Calculated properties

Task: estimate the PBEsol result for K2Zn2AsSb (P-6m2).
Answer: average volume per atom 28.4 A^3/atom